| compound | space group | theory | result | observed |
|---|---|---|---|---|
| monoclinic F8GeMn | C2/c | r2SCAN+U | crystallographic density Dx 3.92 g/cm³; decomposition energy ΔEd (compound minus competing phases) -1 meV per atom | - |
| monoclinic LiNa5O3 | C2/m | PBE | crystallographic density Dx 2.28 g/cm³; cohesive energy Ec 3.08 eV per atom | - |
| hexagonal HgSe2W | P-6m2 | r2SCAN+rVV10 | crystallographic density Dx 9.99 g/cm³; cohesive energy Ec 4.07 eV per atom | - |
| LiCa3TaN4 | P-1 | PBE | crystallographic density Dx 4.33 g/cm³; cohesive energy Ec 5.13 eV per atom | - |
| triclinic As2F12S4 | P-1 | r2SCAN+D4 | crystallographic density Dx 2.75 g/cm³; decomposition energy ΔEd (compound minus competing phases) 4 meV per atom | - |
| orthorhombic As4Cs2Ni | Cccm | r²SCAN | crystallographic density Dx 4.57 g/cm³; decomposition energy ΔEd (compound minus competing phases) 193 meV per atom; cohesive energy Ec 2.81 eV per atom | - |
| palladosilicide (dipalladium silicide) | - | PBE | crystallographic density Dx 9.24 g/cm³; decomposition energy ΔEd (compound minus competing phases) -106 meV per atom; cohesive energy Ec 4.68 eV per atom; N(EF) 0.21 per eV per atom | density 9.589 g/cm³ (Fe2P type, X-ray density) |
| rhombohedral AlSiTe3 | R-3 | r2SCAN+rVV10 | crystallographic density Dx 5.02 g/cm³; decomposition energy ΔEd (compound minus competing phases) -29 meV per atom; cohesive energy Ec 3.54 eV per atom | - |
| hexagonal Fe3Pt | P63/mmc | r²SCAN | crystallographic density Dx 11.38 g/cm³; cohesive energy Ec 5.03 eV per atom; N(EF) 0.722 per eV per atom | - |
| orthorhombic dicopper trioxide | Fdd2 | r2SCAN+rVV10 | crystallographic density Dx 6.05 g/cm³; decomposition energy ΔEd (compound minus competing phases) 67 meV per atom; cohesive energy Ec 3.96 eV per atom | - |
| CsRe3Te3 | P63/m | r2SCAN+rVV10 | crystallographic density Dx 9.03 g/cm³; cohesive energy Ec 4.76 eV per atom; N(EF) 0.658 per eV per atom | - |
| CsTl4AlS4 | I-4 | r2SCAN+rVV10 | crystallographic density Dx 6.19 g/cm³; decomposition energy ΔEd (compound minus competing phases) 64 meV per atom; cohesive energy Ec 3.44 eV per atom | - |